Mg_1 on clean TiC(100) by r²SCAN+rVV10 => shortest adatom–C bond length at the global-minimum site 2.14 Å, adatom height at the lowest-energy site, relative to the outermost atom of the clean surface 2.23 Å, atoms-in-molecules (AIM) charge at the lowest-energy site 0.84 e, absolute Hirshfeld spin moment of the adatom at its most stable site 0.71 μ_B
Sb_1 on clean TaC(100) by r²SCAN+rVV10 => shortest adatom–C bond length at the global-minimum site 2.17 Å, adatom height at the lowest-energy site, relative to the outermost atom of the clean surface 2.02 Å, atoms-in-molecules (AIM) charge at the lowest-energy site -0.14 e, absolute Hirshfeld spin moment of the adatom at its most stable site 0.00 μ_B